First-principles data

With DFT (r2SCAN), we obtain for MoGaO4 (space group I41md) a formation enthalpy of -2.03 eV per atom.
Calculations on In5Mg4Zn (space group No. 2) with PBEsol+D3(BJ) (remark: doubtful: it includes the strain energy of another functional's geometry) yield a formation enthalpy of -0.07 eV per atom.
With DFT-PBEsol, we obtain for Al5GaHf2 (space group No. 21) a formation enthalpy of -0.40 eV per atom.
Calculations on Ca2O2Sb2Se3 (space group No. 12) with SevenNet-l3i5 (machine-learned potential) yield a formation enthalpy of -1.48 eV per atom.
With optB88-vdW, we obtain for NiTaV2 (space group No. 40) (remark: doubtful: it includes the strain energy of another functional's geometry) a formation enthalpy of -0.11 eV per atom.
With PET-OMAD-S+D3(BJ) (machine-learned potential), we obtain for Ga8Te5Se3 (space group Pm) a formation enthalpy of -0.34 eV per atom.
Calculations on Ca4Se3 (space group R-3m) with DFT-PBEsol yield a formation enthalpy of -1.71 eV per atom.
Calculations on Mo2SSe2Te (space group No. 6) with rev-vdW-DF2 yield a formation enthalpy of -0.59 eV per atom.
Calculations on Nb2S6W (space group No. 12) with HSE06+D3(BJ) (remark: doubtful: it includes the strain energy of another functional's geometry) yield a formation enthalpy of -1.04 eV per atom.
Calculations on Cu4GeS8TiZn2 (space group No. 6) with hybrid DFT (HSE06) yield a formation enthalpy of -0.72 eV per atom.
Calculations on BiSbS3 (space group C2/m) with PET-MAD-S 1.6+D3(BJ) (machine-learned potential) yield a formation enthalpy of -0.41 eV per atom.
Calculations on LaAuAgGe2 (space group I-4m2) with hybrid DFT (HSE06) yield a formation enthalpy of -0.61 eV per atom.